{"compound": "ThZn4", "space_group": "I4/mmm", "system": "(001) surface, ending in half a plane of Zn over Th and, on the other side, ending in half a plane of Zn over 2 Zn", "method": "r2SCAN", "average surface energy [J/m^2]": 1.54, "average isotropic surface stress (positive = tensile) [N/m]": 0.3}
{"compound": "SrAu4Al8Si", "space_group": "P4mm", "system": "(103) surface, ending in Al over Al and Si and, on the other side, ending in Al over Al and Au", "method": "r2SCAN", "average surface energy [J/m^2]": 1.10, "average isotropic surface stress (positive = tensile) [N/m]": 0.0}
{"compound": "(110)-oriented orthorhombic SnCuSbS₄ surface", "space_group": "Imma, #74", "system": "SnSbS₄ termination above Cu and, on the other side, Cu termination above SnSbS₄", "method": "r2SCAN", "average surface energy [J/m^2]": 0.30, "average isotropic surface stress (positive = tensile) [N/m]": 0.0}
{"compound": "(110)-oriented orthorhombic Al₄Ba₇Sb₉ surface", "space_group": "Pmmn, #59", "system": "a half-occupied layer of Sb termination above Ba", "method": "r²SCAN+rVV10", "average surface energy [J/m^2]": 0.66, "average isotropic surface stress (positive = tensile) [N/m]": 0.5}
{"compound": "(101)-oriented tetragonal ordered CdSn₀.₅Ge₀.₅P₂ surface", "space_group": "I4̄, #82", "system": "a half-occupied layer of Cd termination above P and, on the other side, a half-occupied layer of Cd termination above P and Ge", "method": "r2SCAN", "average surface energy [J/m^2]": 0.92, "average isotropic surface stress (positive = tensile) [N/m]": 0.4}
{"compound": "(111)-oriented B2 GaNi surface", "system": "Ni termination above Ga and, on the other side, Ga termination above Ni", "method": "r2SCAN", "average surface energy [J/m^2]": 1.56, "average isotropic surface stress (positive = tensile) [N/m]": 2.9}
{"compound": "ScMgPt2Ga4", "space_group": "Amm2", "system": "(100) surface, ending in half a plane of Ga over MgPt and, on the other side, ending in half a plane of Ga over Ga and ScPt", "method": "r2SCAN", "average surface energy [J/m^2]": 1.45, "average isotropic surface stress (positive = tensile) [N/m]": 1.2}
{"compound": "(001)-oriented monoclinic Ti₁₁Se₄ surface", "space_group": "C2/m, #12", "system": "a half-occupied layer of Se termination above Ti and, on the other side, a half-occupied layer of Se termination above 2 Ti", "method": "r2SCAN", "average surface energy [J/m^2]": 1.28, "average isotropic surface stress (positive = tensile) [N/m]": 0.2}
{"compound": "zinc-blende GaSb", "space_group": "F-43m", "system": "(311) surface, ending in Ga over Sb and, on the other side, ending in Sb over Ga", "method": "r²SCAN+rVV10", "average surface energy [J/m^2]": 0.77, "average isotropic surface stress (positive = tensile) [N/m]": 0.5}
{"compound": "(101̄0)-oriented hexagonal Cu₂MgLa surface", "space_group": "P6₃/mmc, #194", "system": "2 Mg termination above LaCu₂ and, on the other side, LaCu₂ termination above LaCu₂", "method": "r2SCAN", "average surface energy [J/m^2]": 1.11, "average isotropic surface stress (positive = tensile) [N/m]": 1.4}
{"compound": "(001)-oriented monoclinic FeSc₃Si₃ surface", "space_group": "C2/m, #12", "system": "Sc termination above Si and, on the other side, ScSi termination above ScSi", "method": "r2SCAN", "average surface energy [J/m^2]": 1.52, "average isotropic surface stress (positive = tensile) [N/m]": 1.7}
{"compound": "(0001)-oriented rhombohedral Zn₄MgY₃ surface", "space_group": "R3̄m, #166", "system": "Mg termination above Zn and, on the other side, Zn termination above Y", "method": "r2SCAN", "average surface energy [J/m^2]": 1.23, "average isotropic surface stress (positive = tensile) [N/m]": -0.2}
{"compound": "Ti7P4", "space_group": "C2/m", "system": "(20-1) surface, ending in Ti over P and, on the other side, ending in P over Ti", "method": "r2SCAN", "average surface energy [J/m^2]": 1.95, "average isotropic surface stress (positive = tensile) [N/m]": 0.9}
{"compound": "(100)-oriented orthorhombic ordered Sr₀.₅Ca₀.₅CO₃ surface", "space_group": "Pmc2₁, #26", "system": "O termination above SrCO and, on the other side, O termination above CaCO", "method": "r2SCAN", "average surface energy [J/m^2]": 0.80, "occupied surface-state energy referenced to the valence band top [eV]": 0.86, "average isotropic surface stress (positive = tensile) [N/m]": 1.6}
{"compound": "(101̄0)-oriented hexagonal Al₃PdRhNiZr₃ surface", "space_group": "P6̄, #174", "system": "a half-occupied layer of Al termination above ZrNiAl, Al and Rh and, on the other side, a half-occupied layer of Al termination above Pd", "method": "r2SCAN", "average surface energy [J/m^2]": 2.07, "average isotropic surface stress (positive = tensile) [N/m]": 1.2}
{"compound": "(110)-oriented tetragonal GaIn₄Zn surface", "space_group": "I422, #97", "system": "a half-occupied layer of In termination above In", "method": "r2SCAN", "average surface energy [J/m^2]": 0.45, "average isotropic surface stress (positive = tensile) [N/m]": 0.8}
{"compound": "YCuAgIn", "space_group": "F-43m", "system": "(100) surface, ending in YIn over CuAg and, on the other side, ending in CuAg over YIn", "method": "r2SCAN", "average surface energy [J/m^2]": 1.30, "average isotropic surface stress (positive = tensile) [N/m]": 1.6}
{"compound": "(001)-oriented tetragonal Pd₆MnTi surface", "space_group": "P4/mmm, #123", "system": "2 Pd termination above TiPd and, on the other side, MnPd termination above 2 Pd", "method": "r2SCAN", "average surface energy [J/m^2]": 1.61, "average isotropic surface stress (positive = tensile) [N/m]": 1.5}
{"compound": "La2MnPt3Si4", "space_group": "P-4m2", "system": "(001) surface, ending in La over Pt, 2 Si, Pt, La and Si and, on the other side, ending in Si over MnPt, Si and La", "method": "r2SCAN", "average surface energy [J/m^2]": 1.64, "average isotropic surface stress (positive = tensile) [N/m]": -0.1}
{"compound": "(101̄2)-oriented hexagonal SnAgY surface", "space_group": "P6₃mc, #186", "system": "a half-occupied layer of Ag termination above Sn and 2 Y and, on the other side, a half-occupied layer of Ag termination above Sn", "method": "r2SCAN", "average surface energy [J/m^2]": 1.15, "average isotropic surface stress (positive = tensile) [N/m]": 0.8}
{"compound": "YScIr2", "space_group": "P4/mmm", "system": "(100) surface, ending in YSc over 2 Ir and, on the other side, ending in 2 Ir over YSc", "method": "r2SCAN", "average surface energy [J/m^2]": 2.40, "average isotropic surface stress (positive = tensile) [N/m]": -0.2}
{"compound": "(100)-oriented tetragonal Pt₅MgP surface", "space_group": "P4/mmm, #123", "system": "Pt₃P termination above MgPt₂ and, on the other side, MgPt₂ termination above Pt₃P", "method": "r2SCAN", "average surface energy [J/m^2]": 2.01, "average isotropic surface stress (positive = tensile) [N/m]": 2.3}
{"compound": "(001)-oriented monoclinic CrRbI₃ surface", "space_group": "C2/c, #15", "system": "Rb termination above 2 I and, on the other side, I termination above Cr", "method": "r²SCAN+U+rVV10", "average surface energy [J/m^2]": 0.28, "energy of the lowest unoccupied surface state below the CBM [eV]": 0.20, "average isotropic surface stress (positive = tensile) [N/m]": 0.1}
{"compound": "(101)-oriented tetragonal CuPdTa₃ surface", "space_group": "I4mm, #107", "system": "Ta termination above Pd and, on the other side, Cu termination above Ta and Ta", "method": "r2SCAN", "average surface energy [J/m^2]": 2.77, "average isotropic surface stress (positive = tensile) [N/m]": 2.0}